Simulation summary

Q: What does PET-MAD-S 1.6 (machine-learned potential) give for CuNa2P (No. 63) (+2.4% strain applied along the [100] axis)?
A: The energy relative to the unstrained cell is 2.619 meV/atom and the uniaxial stress, positive in tension is 1.729 GPa.

Task: estimate the PET-OMAD-S (machine-learned potential) result for germanium carbide (GeC) (No. 8) (-1.2% strain applied along the [010] axis).
Answer: energy relative to the unstrained cell 1.518 meV/atom and uniaxial stress, positive in tension -3.462 GPa

Q: What does PBEsol give for InScN2 (No. 166) (+1% (0001) biaxial strain)?
A: The energy relative to the unstrained cell is 3.195 meV/atom and the mean in-plane stress, positive in tension is 4.247 GPa.

Q: What does GFN1-xTB (tight binding) give for SnSi5Ge6 (No. 6) (+1.6% strain applied along the [100] axis)?
A: The energy relative to the unstrained cell is 1.780 meV/atom and the uniaxial stress, positive in tension is 1.503 GPa.